DFT results

Q: What does vdW-DF give for the Ag-Sn compound AgSn2 [Fm-3m, #225] (biaxially strained by -0.8% in the (111) plane)?
A: The calculated electronic band gap is 0.00 eV.

Task: estimate the HSE06 result for Ti4RuAg [P4/mmm].
Answer: calculated electronic band gap 0.00 eV

Task: estimate the LDA (VWN) result for the Ir-Ni compound IrNi7 [Fm-3m, #225].
Answer: calculated electronic band gap 0.00 eV

Task: estimate the HSE12s result for 1T-titanium disulphide [P-3m1, #164] (+2% uniaxial strain parallel to [11-20]).
Answer: calculated electronic band gap 0.70 eV
In the lab, unstrained TiS2 (1T, P-3m1) shows a band gap of 0.17 eV.